thermal ALD of Ir on Ir(111) from Ir(hfac)(CO)2, then HI, then H2, doses: 10 Pa for 2 s then 100 Pa for 10 s then 100 Pa for 10 s, with 5 s purges, hfac: hexafluoroacetylacetonate
functional: a mean-field microkinetic model on rev-vdW-DF2 (worse than guessing on published processes)
remark: this model missed its lab check; the model has no sink for the precursor's carbon, so any that stays limits growth; no growth of Ir, with solid C favoured; that may be false, as this functional puts deposition too far uphill
net growth per cycle (GPC) of Ir at 100 °C: 0.00 atoms/nm²